DFT results

SrCdZn2S4 in No. 121; r2SCAN; lattice thermal conductivity in its best direction at 300 K by the Boltzmann equation in r2SCAN: 2.42 W/(m K)
Sc3InS6 in R3; r2SCAN; lattice thermal conductivity in its best direction at 300 K by the Boltzmann equation in r2SCAN: 3.13 W/(m K); mean lattice thermal conductivity with one isotope of each element at 300 K by the Boltzmann equation in r2SCAN: 2.88 W/(m K); share of the heat-carrying phonons' scattering that is by four-phonon collisions at 300 K by the Boltzmann equation in r2SCAN: 6.4 %; free path beyond which half of the heat is carried at 300 K by the Boltzmann equation in r2SCAN: 47.6 nm; lattice thermal conductivity along a at 300 K by the Boltzmann equation in r2SCAN: 2.74 W/(m K); lattice thermal conductivity along b at 300 K by the Boltzmann equation in r2SCAN: 2.74 W/(m K)
ZnCrO4 (zinc chromate) in No. 63; r2SCAN; lattice thermal conductivity in its best direction at 300 K by the Boltzmann equation in r2SCAN: 6.01 W/(m K)
Ag2Ga2TeSe3 in No. 5; r2SCAN; lattice thermal conductivity in its best direction at 300 K by the Boltzmann equation in r2SCAN: 0.88 W/(m K)
NaCuO in I4/mmm; r2SCAN; lattice thermal conductivity in its best direction at 300 K by the Boltzmann equation in r2SCAN: 5.21 W/(m K)
LiSiS2 in No. 10; r2SCAN; lattice thermal conductivity in its best direction at 300 K by the Boltzmann equation in r2SCAN: 4.29 W/(m K)
AgMg2AlTe4 in No. 82, temperature: 300, grain: 20; r2SCAN; lattice thermal conductivity in its best direction at 300 K by the Boltzmann equation in r2SCAN: 3.10 W/(m K); mean lattice thermal conductivity with one isotope of each element at 300 K by the Boltzmann equation in r2SCAN: 2.98 W/(m K); share of the heat-carrying phonons' scattering that is by four-phonon collisions at 300 K by the Boltzmann equation in r2SCAN: 23.4 %; free path beyond which half of the heat is carried at 300 K by the Boltzmann equation in r2SCAN: 110.4 nm; lattice thermal conductivity along a at 300 K by the Boltzmann equation in r2SCAN: 3.10 W/(m K); lattice thermal conductivity along b at 300 K by the Boltzmann equation in r2SCAN: 3.10 W/(m K)
ordered Ga1.5Al0.5O3 in No. 2; r2SCAN; lattice thermal conductivity in its best direction at 300 K by the Boltzmann equation in r2SCAN: 17.46 W/(m K)